Calculated properties

Compound  Space group  Functional  Remark  Result
Ni6Pd8In  Cmmm, no. 65  r2SCAN  the magnetic order is undecided  largest site-resolved magnetic moment 1.04 μ_B; net magnetization 0.34 T; magnitude of the spin polarisation of the Fermi-level density of states 65 %; min(E_non-FM) − EFM 0.0 meV per magnetic atom
LiHgPb2  R-3m, no. 166  r2SCAN  -  computed VBM–CBM gap 0.00 eV